SnCeO<sub>4</sub> (space group P4/mmm, no. 123), (001) plane strained biaxially by -1.5%
functional: DFT (PBEsol)
atomic volume: 11.9 A^3/atom

CuYOSe (space group P4/nmm, no. 129)
functional: LDA (VWN)
m<sub>e</sub>*: 0.23 m_e

full-Heusler AuBa<sub>2</sub>Sb
functional: r2SCAN meta-GGA
atomic volume: 35.3 A^3/atom

CsRbNa2S2 (space group P4mm)
functional: PET-MAD-S 1.6 (machine-learned potential)
remark: without LO-TO splitting
highest-frequency Γ mode without LO–TO splitting: 227 cm-1

Re<sub>3</sub>TiS<sub>6</sub>Te<sub>2</sub> (space group P3m1, no. 156)
functional: DFT-LDA
net magnetic moment μ: 0.00 μ_B/atom

Al<sub>2</sub>ZnPdEu (space group Fmm2, no. 42)
functional: DFT (PBEsol)
DOS near E<sub>F</sub> (about ±0.4 eV): 1.676 states/eV per atom
electron spin polarization in an energy window around E<sub>F</sub>: 68.77 %
ω<sub>max</sub>(Γ) of the simulation cell: 328.3 cm-1
highest spin moment of any atom: 6.696 μB

CdAgICl<sub>2</sub> (space group Cm, no. 8)
functional: r2SCAN meta-GGA
E<sub>f</sub>: -0.93 eV atom⁻¹

L12 TiPd3 (space group Pm-3m), +1% biaxial strain in the (001) plane
functional: MEAM (force field)
strain energy: 1.087 meV/atom
average in-plane normal stress (+ tensile, − compressive): 1.121 GPa

Pt<sub>2</sub>FeMg (space group P4/mmm, no. 123), ε<sub>biax</sub> = +1% in the (001) plane, all other strains zero
functional: r2SCAN meta-GGA
DOS near E<sub>F</sub> (about ±0.2 eV): 0.500 states/eV per atom
Fermi velocity averaged over the Fermi surface: 4.972 10⁵ m/s
electron spin polarization in an energy window around E<sub>F</sub>: -60.19 %
highest spin moment of any atom: 3.432 μB
strain energy: 3.340 meV/atom
average in-plane normal stress (+ tensile, − compressive): 3.501 GPa

Mg6In2N (space group Fm-3m)
functional: DFT (PBEsol)
E<sub>f</sub>: -0.27 eV atom⁻¹

CdLiAgSiS<sub>4</sub> (space group I-4, no. 82)
functional: Hartree-Fock
lowest ω<sub>opt</sub>(Γ) (< 0 if imaginary): 58.06 cm-1

AlCuPtRh (space group Pmmm, no. 47)
functional: r2SCAN meta-GGA
lowest ω<sub>opt</sub>(Γ) (< 0 if imaginary): 83.01 cm-1